According to r²SCAN+rVV10//rev-vdW-DF2, the loss of one O atom from adsorbed CCCHC(O)CO to the Rh(100) surface, leaving CCCHC(C)O* and O* (remark: the same calculation in rev-vdW-DF2 missed its lab check) has an activation energy from the adsorbed reactant of 1.17 eV.
At the r²SCAN+rVV10//rev-vdW-DF2 level, the surface dissociation step Hf(NH)Br<sub>4</sub>* + * → Hf(NH)Br<sub>3</sub>* + Br* on Hf/N-terminated HfN(100) (remark: the same calculation in rev-vdW-DF2 missed its lab check) shows an activation energy from the adsorbed reactant of 0.43 eV.
According to optB88-vdW//rev-vdW-DF2, TaI<sub>5</sub>(a) → TaI<sub>4</sub>(a) + I(a) on Si-terminated TaSi<sub>2</sub>(10-12) predosed to a coverage of 7.9 Cl atoms/nm² (1.53 nm² surface supercell) (remark: the same calculation in rev-vdW-DF2 missed its lab check on clean surfaces' barriers; the surface itself rearranges; the layer rearranges into a lower form than its reference; an adsorbed state may be short-lived; counts from the reactant's rearranged layer; the top may be too high, as its layer is in a higher form than the reactant's; may include a further rebuilding of the surface; only an estimate, as no saddle converged) has an activation energy from the adsorbed reactant of 0.84 eV.
At the rev-vdW-DF2 level, the AlH<sub>2</sub>Br* → AlH<sub>2</sub>* + Br* step on Al-terminated D0₂₃-ZrAl<sub>3</sub>(110) (remark: this method missed its lab check) shows an activation energy from the adsorbed reactant of 0.21 eV and an apparent activation barrier, referenced to the gas-phase reactant of -1.99 eV.
According to r²SCAN+rVV10//rev-vdW-DF2, the reaction CH3CH2I* → CH2CH2I* + H* on Ru(0001) precovered with 1.3 PhEt per nm² (1.59 nm² cell, PhEt: ethylbenzene) (remark: the same calculation in rev-vdW-DF2 missed its lab check on clean surfaces' barriers; a reactant or product has no intact minimum; further bonds break past the saddle) has an activation energy from the adsorbed reactant of 0.16 eV.
At the optB88-vdW//rev-vdW-DF2 level, the reaction Si2Cl6* → 2 SiCl3* on Si-terminated tetragonal MoSi2(112) precovered with 4.8 I per nm² (1.24 nm² cell) (remark: the same calculation in rev-vdW-DF2 missed its lab check on clean surfaces' barriers; the barrier may be too high, as the path starts above the reactants' lowest state; the surface itself rearranges; the layer rearranges into a higher form than its reference, and a lower one may exist) shows an activation energy from the adsorbed reactant of 2.75 eV and an apparent activation barrier, referenced to the gas-phase reactant of 2.20 eV.
At the r²SCAN+rVV10//rev-vdW-DF2 level, the reaction HBr* → Br* + H* on Mo(321) precovered with 7.2 Br per nm² (1.11 nm² cell) (remark: the same calculation in rev-vdW-DF2 missed its lab check on clean surfaces' barriers; the saddle is mainly another motion than the bond's breaking) shows an activation energy from the adsorbed reactant of 0.16 eV and an activation energy of the reverse reaction from the separately adsorbed products of 2.39 eV.
At the optB88-vdW//rev-vdW-DF2 level, Al(acac)(CH<sub>3</sub>)<sub>2</sub>* dissociating to Al(acac)(CH<sub>3</sub>)* + CH<sub>3</sub>* at Ni(111) (acac: acetylacetonate) (remark: the same calculation in rev-vdW-DF2 missed its lab check; a pose with a barely broken bond is lower; DFT didn't follow the whole path) shows an activation energy from the adsorbed reactant of 0.21 eV.
According to r²SCAN+rVV10//rev-vdW-DF2, the reaction Ir(hfac)(CO)2* → Ir(CO)2* + hfac* on Ir(211) precovered with 5.5 H per nm² (1.82 nm² cell, hfac: hexafluoroacetylacetonate) (remark: the same calculation in rev-vdW-DF2 missed its lab check on clean surfaces' barriers) has an activation energy from the adsorbed reactant of 0.37 eV, an apparent activation barrier, referenced to the gas-phase reactant of -3.35 eV and a difference in gas-referenced transition-state energy between the covered and clean surfaces (covered − clean) of 1.32 eV.
At the RPBE//rev-vdW-DF2 level, the reaction Ti(CH3CH(CH3)O)4* → Ti(CH3CH(CH3)O)3(CH3C(CH3)O)* + H* on Si/Ti-terminated Ti5Si3(0001) (remark: the program warned about an electronic state) shows an activation energy from the adsorbed reactant of 1.09 eV and an apparent activation barrier, referenced to the gas-phase reactant of 0.14 eV.
At the RPBE//rev-vdW-DF2 level, the loss of one H atom from adsorbed CH<sub>3</sub>C(CH<sub>2</sub>)(CH<sub>3</sub>)NH<sub>2</sub> to the Pt(111) surface, leaving CH<sub>3</sub>C(CH<sub>2</sub>)<sub>2</sub>NH<sub>2</sub>* and H* shows an activation energy from the adsorbed reactant of 0.93 eV.
According to r²SCAN+rVV10//rev-vdW-DF2, CH<sub>3</sub>C(CH<sub>3</sub>)CH<sub>3</sub>* dissociation into CH<sub>3</sub>C(CH<sub>2</sub>)CH<sub>3</sub>* and H* on the Si-terminated (112) surface of tetragonal WSi<sub>2</sub> with 7.2 preadsorbed N atoms per nm² (1.24 nm² surface supercell) (remark: the same calculation in rev-vdW-DF2 missed its lab check on clean surfaces' barriers; the surface itself rearranges) has an activation energy from the adsorbed reactant of 1.86 eV, an activation energy of the reverse reaction from the separately adsorbed products of 1.50 eV and a difference in gas-referenced transition-state energy between the covered and clean surfaces (covered − clean) of -0.02 eV.
According to RPBE//rev-vdW-DF2, the reaction Ru(Me-amd)2(CO)2* → Ru(CH3NC(CH3)NCH2)(Me-amd)(CO)2* + H* on Al-terminated RuAl(100) precovered with 4.3 C2H5 per nm² (1.61 nm² cell, Me-amd: N,N'-dimethylacetamidinate) (remark: the reactant is unbound in this method, so this means little) has an activation energy from the adsorbed reactant of 3.67 eV.
At the r²SCAN+rVV10//rev-vdW-DF2 level, SiH<sub>2</sub>Cl<sub>2</sub>(a) → SiH<sub>2</sub>Cl(a) + Cl(a) on Si-terminated Mo<sub>3</sub>Si(110) predosed to a coverage of 17.7 Mo atoms/nm² (1.35 nm² surface supercell) (remark: the same calculation in rev-vdW-DF2 missed its lab check on clean surfaces' barriers; an adsorbed state may be short-lived; it may split as it lands; a reactant or product has no intact minimum; further bonds break past the saddle) shows an activation energy from the adsorbed reactant of 0.05 eV.
According to rev-vdW-DF2, the reaction Co(EtCp)2* → Co(EtCp)* + (EtCp)* on Si-terminated CoSi2(111) precovered with 5.4 Cl per nm² (1.49 nm² surface supercell) (remark: this method missed its lab check on clean surfaces' barriers; includes a transfer of charge that depends on the cell, and is probably overstated; the saddle has no imaginary mode on a rigid slab; DFT didn't follow the whole path; the saddle is mainly another motion than the bond's breaking) has an activation energy from the adsorbed reactant of 2.51 eV.
At the RPBE//rev-vdW-DF2 level, the step SiH<sub>3</sub>N(CH<sub>3</sub>)<sub>2</sub>* → SiH<sub>2</sub>N(CH<sub>3</sub>)<sub>2</sub>* + H* on Cp-precovered CoSi(100) (Co/Si termination, 1.9 Cp nm⁻²) (1.56 nm² surface supercell) (remark: it may split as it lands) shows an activation energy from the adsorbed reactant of 0.05 eV.
According to rev-vdW-DF2, HCN* → CN* + H* on the Al-terminated Ni<sub>2</sub>Al<sub>3</sub>(10-11) surface (remark: this method missed its lab check) has an activation energy from the adsorbed reactant of 1.40 eV and an apparent activation barrier, referenced to the gas-phase reactant of -1.07 eV.
According to rev-vdW-DF2, the reaction Ti(CH3CH(CH3)O)4* → Ti(CH3CH(CH3)O)3* + CH3CH(CH3)O* on Si-terminated C54-TiSi2(111) precovered with 8.8 Si per nm² (1.82 nm² surface supercell) (remark: this method missed its lab check on clean surfaces' barriers; the search may have missed a lower arrangement of the layer; the path may rise further; only an estimate, as no saddle converged) has an activation energy from the adsorbed reactant of 0.38 eV and an apparent activation barrier, referenced to the gas-phase reactant of -1.38 eV.
At the rev-vdW-DF2 level, the dissociation of adsorbed IrF<sub>6</sub> into adsorbed IrF<sub>5</sub> and F on CH<sub>3</sub>-precovered Al/Ir-terminated IrAl(110) (6.8 CH<sub>3</sub>/nm²) (1.02 nm² surface supercell) (remark: this method missed its lab check on clean surfaces' barriers; an adsorbed state may be short-lived; the saddle has no imaginary mode on a rigid slab) shows an activation energy from the adsorbed reactant of 0.05 eV.
At the r²SCAN+rVV10//rev-vdW-DF2 level, the reaction AlCpCl* → Al(Cp)* + Cl* on Al-terminated NiAl(100) (remark: the same calculation in rev-vdW-DF2 missed its lab check; an adsorbate's ring lies on the surface, and has nearly left its metal) shows an activation energy from the adsorbed reactant of 0.42 eV.
According to rev-vdW-DF2, the reaction Al(N(CH3)2)3* → Al(N(CH3)2)2* + N(CH3)2* on Al/Sc-terminated Al3Sc(111) precovered with 15.3 Al per nm² (2.03 nm² surface supercell) (remark: this method missed its lab check on clean surfaces' barriers; the surface itself rearranges; the layer rearranges into a higher form than its reference, and a lower one may exist) has an activation energy from the adsorbed reactant of 0.84 eV, an apparent activation barrier, referenced to the gas-phase reactant of -1.77 eV and a difference in gas-referenced transition-state energy between the covered and clean surfaces (covered − clean) of -0.23 eV.
According to rev-vdW-DF2, the CH<sub>3</sub>CH(CH<sub>3</sub>)NH* → CH<sub>3</sub>CH(CH<sub>3</sub>)N* + H* step on the (001) face of Al/Cu-terminated η2-CuAl, indexed with b < c < a (remark: this method missed its lab check) has an activation energy from the adsorbed reactant of 1.49 eV.
At the rev-vdW-DF2 level, the reaction AlH(CH3)2* → Al(CH3)2* + H* on Al-terminated γ-TiAl(110) precovered with 17.5 F per nm² (1.37 nm² surface supercell) (remark: this method missed its lab check on clean surfaces' barriers; the surface itself rearranges; an adsorbed state may be short-lived; it may split as it lands; the layer has a lower arrangement that the search missed; the barrier may be too high, as the path starts above the reactants' lowest state; the layer rearranges into a higher form than its reference, and a lower one may exist; the search may have missed a lower arrangement of the layer; may include a further rebuilding of the surface) shows an activation energy from the adsorbed reactant of 1.10 eV.
According to r²SCAN+rVV10//rev-vdW-DF2, transfer of one H atom from adsorbed cyclo[CH(SiH<sub>2</sub>)CHCHCHCH] to the surface, giving cyclo[CH(SiH)CHCHCHCH]*, on the silicon-terminated (110) facet of Mo<sub>5</sub>Si<sub>3</sub> (remark: the same calculation in rev-vdW-DF2 missed its lab check) has an activation energy from the adsorbed reactant of 0.58 eV.